DFT results

## a free-standing (111) film of 8 cation layers cut from non-polar orthorhombic (Pbcn) HfO2, indexed on a 4.9 × 5.7 × 5.2 Å cell, bare
one-shot HSE06 on r2SCAN+rVV10 orbitals and geometries results
remark: this method missed its lab check; the k-mesh can miss a band edge
ionisation energy (from the bulk band edge, mean of both faces): 8.62 eV

## two-atom system of uncharged N and Ni in free space, lowest electronic state found, head-on collision, by centre-of-mass energy
scalar-relativistic PBE0 results
remark: not checked against measurements
distance of closest approach (at 1 eV): 1.269 Å
distance of closest approach (at 3 eV): 1.208 Å
distance of closest approach (at 10 eV): 1.084 Å
distance of closest approach (at 30 eV): 0.916 Å
distance of closest approach (at 100 eV): 0.709 Å
distance of closest approach (at 300 eV): 0.538 Å